Calculated properties

crystal, space group, case, functional, remark, result
WTiHfGe6, #3, "neutral Ge vacancy (next to 5 Ge, 1 Hf, 1 Ti and 3 W), 36-atom host supercell", PBEsol, -, mean density of states in a window of roughly ±0.4 eV centred on EF 0.381 states/eV per atom
Ba2Pd6GeAs, R-3m, "neutral As-on-Pd antisite, 30-atom cell", r2SCAN, -, mean density of states in a window of roughly ±0.4 eV centred on EF 0.349 states/eV per atom
ScPdSn, P-62c, "neutral Sc-on-Pd antisite (10-fold site), 36-atom cell", r2SCAN, -, mean density of states in a window of roughly ±0.4 eV centred on EF 0.452 states/eV per atom
Ir2Si, #225, "As at the Si position, on 1 of 8 sublattice sites", HSE06, -, mean density of states in a window of roughly ±0.4 eV centred on EF 0.572 states/eV per atom
Zn4Au2Sc3, #12, -, HISS+SOC, -, mean density of states in a window of roughly ±0.4 eV centred on EF 0.351 states/eV per atom
Cu4Sc3Si4, #12, "Pb at the Si position (3-fold site), on 1 of 12 sublattice sites", HSE06, -, mean density of states in a window of roughly ±0.4 eV centred on EF 0.182 states/eV per atom
ZnNi4O8, #166, "Cu at the Ni position (site 1 of 2), on 1 of 8 sublattice sites", PBEsol, not the ground state; doubtful, mean density of states in a window of roughly ±0.4 eV centred on EF 0.519 states/eV per atom; spin polarization ratio near the Fermi energy 15.17 %; net spin magnetization integrated over the cell 0.588 μ_B; largest atomic spin magnetic moment 1.357 μ_B
WOBr2I2, #12, "Se at the Br position, on 1 of 10 sublattice sites", r2SCAN+rVV10, -, mean density of states in a window of roughly ±0.4 eV centred on EF 0.288 states/eV per atom
RuPuB4, #65, "W at the Pu position, on 1 of 4 sublattice sites", PBEsol, not the ground state, mean density of states in a window of roughly ±0.4 eV centred on EF 0.747 states/eV per atom; spin polarization ratio near the Fermi energy 57.96 %; net spin magnetization integrated over the cell 12.8 μ_B; largest atomic spin magnetic moment 4.034 μ_B
Cu2SiTe4, #111, -, PBEsol, -, mean density of states in a window of roughly ±0.4 eV centred on EF 0.627 states/eV per atom
CrMo2TaN2, #99, -, r2SCAN, -, mean density of states in a window of roughly ±0.4 eV centred on EF 0.375 states/eV per atom; spin polarization ratio near the Fermi energy 17.77 %; largest atomic spin magnetic moment 2.409 μ_B
Hf6PtAl2, P-62m, "neutral Hf vacancy (12-fold site), 27-atom cell", PBEsol, -, mean density of states in a window of roughly ±0.4 eV centred on EF 0.899 states/eV per atom
Ni4PtCo2Fe7, #10, "Cu at the Co position, on 1 of 4 sublattice sites", r2SCAN+rVV10, -, mean density of states in a window of roughly ±0.4 eV centred on EF 0.663 states/eV per atom; spin polarization ratio near the Fermi energy -60.30 %; net spin magnetization integrated over the cell 52.13 μ_B; largest atomic spin magnetic moment 3.070 μ_B
W2Ta3, #139, -, LDA, -, mean density of states in a window of roughly ±0.4 eV centred on EF 0.908 states/eV per atom
Nb5Si3, #69, "Ga at the Si position (9-fold site), on 1 of 12 sublattice sites", PBEsol, -, mean density of states in a window of roughly ±0.4 eV centred on EF 0.400 states/eV per atom
Sn3Sc10Sb3, #189, "neutral Sn vacancy, 32-atom host supercell", r2SCAN+SOC, -, mean density of states in a window of roughly ±0.4 eV centred on EF 0.873 states/eV per atom
Al3Pt2Y, #164, -, BEEF-vdW, doubtful, mean density of states in a window of roughly ±0.4 eV centred on EF 0.392 states/eV per atom
IrLi2Cl6, #148, "S at the Cl position, S doping level: 4.17%", LDA, -, mean density of states in a window of roughly ±0.4 eV centred on EF 0.623 states/eV per atom; spin polarization ratio near the Fermi energy -3.03 %; net spin magnetization integrated over the cell 0.545 μ_B; largest atomic spin magnetic moment 0.191 μ_B
Cu3Au-type Ir3Ta, -, -, optB88-vdW, -, mean density of states in a window of roughly ±0.4 eV centred on EF 0.407 states/eV per atom
SnPd2Ca, #194, -, r2SCAN+SOC, -, mean density of states in a window of roughly ±0.4 eV centred on EF 0.480 states/eV per atom
Ru3Co3Ge2Si, #189, -, HISS, doubtful: the cell isn't fully relaxed, mean density of states in a window of roughly ±0.4 eV centred on EF 0.231 states/eV per atom; spin polarization ratio near the Fermi energy 7.60 %; largest atomic spin magnetic moment 2.191 μ_B
Co7Rh5, #156, -, vdW-DF-cx, -, mean density of states in a window of roughly ±0.4 eV centred on EF 1.269 states/eV per atom; spin polarization ratio near the Fermi energy -11.56 %; largest atomic spin magnetic moment 1.838 μ_B
Mo3TiS5Se3, #8, -, vdW-DF3-opt2, -, mean density of states in a window of roughly ±0.4 eV centred on EF 0.331 states/eV per atom
MoW2NbSe8, #8, -, GFN1-xTB (tight binding), -, mean density of states in a window of roughly ±0.4 eV centred on EF 0.359 states/eV per atom
In9Mg2Sr3, #12, "Ge at the In position (8-fold site), on 1 of 18 sublattice sites", SG4, -, mean density of states in a window of roughly ±0.4 eV centred on EF 0.391 states/eV per atom
Nb4AgAu11, Cm, far pair, rev-vdW-DF2, -, mean density of states in a window of roughly ±0.4 eV centred on EF 0.555 states/eV per atom
2H AlCu3 martensite, -, "Mg at the Al position, on 1 of 8 sublattice sites", r2SCAN, -, mean density of states in a window of roughly ±0.4 eV centred on EF 0.295 states/eV per atom
Rh3Ir4, #69, -, r2SCAN, -, mean density of states in a window of roughly ±0.4 eV centred on EF 1.022 states/eV per atom
In3Se4, #166, "Re at the In position (3-fold site), on 1 of 12 sublattice sites", optB86b-vdW, -, mean density of states in a window of roughly ±0.4 eV centred on EF 0.307 states/eV per atom; spin polarization ratio near the Fermi energy -6.60 %; net spin magnetization integrated over the cell 1.48 μ_B; largest atomic spin magnetic moment 1.083 μ_B
HfPd9Zn2, P4/mmm, "Au substituting for Pd (site 3 of 4), 1 in 18", PBEsol, -, mean density of states in a window of roughly ±0.4 eV centred on EF 0.748 states/eV per atom
AuSe6Br2, #2, "I at the Br position, on 1 of 6 sublattice sites", rVV10, "doubtful: the average over energy may be far from the value at the Fermi level itself, and can even change the other way", mean density of states in a window of roughly ±0.4 eV centred on EF 0.339 states/eV per atom
AuVNb, #65, -, PBEsol, -, mean density of states in a window of roughly ±0.4 eV centred on EF 0.761 states/eV per atom; G_VRH 63.07 GPa; VRH Young's modulus 171.0 GPa; maximum zone-centre vibrational frequency of the computational cell 273.2 1/cm; alloy formation enthalpy from the Fmmm parent compounds Nb2Au and V2Au 21.41 meV per atom; isotropic Poisson ratio (VRH) 0.355